Computed values

tetragonal InNiAu$_2$ in I4/mmm was studied in optB86b-vdW, where its density of states within about 0.2 eV of the Fermi level equals 0.493 states/eV per atom and its mean Fermi velocity equals 7.755 10⁵ m/s.
orthorhombic Au$_2$Pt$_3$Ti in Cmmm was studied in PBEsol, where its density of states within about 0.2 eV of the Fermi level equals 0.481 states/eV per atom, its shear modulus (Hill average) equals 79.72 GPa, its Young's modulus (Hill average) equals 214.3 GPa, its Poisson's ratio (Hill average) equals 0.344, its longitudinal speed of sound in a polycrystal equals 4.282 km/s and its transverse speed of sound in a polycrystal equals 2.087 km/s.
rhombohedral NbTaCN in R$\bar{3}$m (+3.6% strain applied along the [0001] axis) was studied in TPSS, where its density of states within about 0.2 eV of the Fermi level equals 0.288 states/eV per atom.
Within LDA, rhombohedral ZnRh$_4$Zr$_2$Y in R$\bar{3}$m is found to have a density of states within about 0.2 eV of the Fermi level of 0.726 states/eV per atom.
Within LDA, tetragonal Pd$_4$W in I4/m (remark: doubtful: the average over energy may be far from the value at the Fermi level itself, and can even change the other way) is found to have a density of states within about 0.2 eV of the Fermi level of 0.762 states/eV per atom.
Within SOGGA, BaNbF6 in Fm-3m, no. 225 (remark: doubtful: the average over energy may be far from the value at the Fermi level itself, and can even change the other way) is found to have a density of states within about 0.2 eV of the Fermi level of 1.754 states/eV per atom.
Within PBEsol, rhombohedral Ni$_3$CrS$_6$ in R$\bar{3}$ (in the CrMn$_3$S$_6$ lattice) is found to have a density of states within about 0.2 eV of the Fermi level of 0.725 states/eV per atom, a spin polarisation near the Fermi level of 13.21 % and a largest spin moment on one atom of 1.762 μB.
Within rVV10, monoclinic NiSbSe$_4$ in C2/m is found to have a density of states within about 0.2 eV of the Fermi level of 0.609 states/eV per atom.
monoclinic Ge$_2$SnSe$_2$Te$_2$ in C2/m (in the Ge$_2$PtSe$_2$Te$_2$ lattice) was studied in LDA, where its density of states within about 0.2 eV of the Fermi level equals 0.364 states/eV per atom.
Within r2SCAN, orthorhombic V$_2$TaSi$_6$ in C222 (+1.5% (001) biaxial strain) is found to have a density of states within about 0.2 eV of the Fermi level of 0.425 states/eV per atom, an energy relative to the unstrained cell of 7.469 meV/atom and a mean in-plane stress, positive in tension of 5.925 GPa.
MnPd3Cu4 in Immm was studied in BEEF-vdW, where its density of states within about 0.2 eV of the Fermi level equals 0.316 states/eV per atom, its spin polarisation near the Fermi level equals -22.67 % and its largest spin moment on one atom equals 3.937 μB.
Within optB88-vdW, orthorhombic IrB$_2$ in Pmmn is found to have a density of states within about 0.2 eV of the Fermi level of 0.274 states/eV per atom.
Within PBEsol, CrB-type VB in Cmcm (-1.5% strain applied along the [010] axis) is found to have a density of states within about 0.2 eV of the Fermi level of 0.296 states/eV per atom, a mean Fermi velocity of 3.982 10⁵ m/s, an energy relative to the unstrained cell of 4.236 meV/atom and a uniaxial stress, positive in tension of -10.24 GPa.
tetragonal Al$_5$Ni$_2$Hf in I4/mmm (-4.5% (001) biaxial strain) was studied in r2SCAN+rVV10, where its density of states within about 0.2 eV of the Fermi level equals 0.254 states/eV per atom, its energy relative to the unstrained cell equals 53.32 meV/atom and its mean in-plane stress, positive in tension equals -14.41 GPa.
Within mBEEF, B2 RuV (initial symmetry P4/mmm) is found to have a density of states within about 0.2 eV of the Fermi level of 1.551 states/eV per atom, a mean Fermi velocity of 3.268 10⁵ m/s and an energy relative to the CsCl type structure of 0.00 meV/atom.
orthorhombic Cu$_3$AsS$_2$Se$_2$ in Fmm2 (+1.6% (100) biaxial strain) was studied in vdW-DF3-opt1, where its density of states within about 0.2 eV of the Fermi level equals 0.272 states/eV per atom.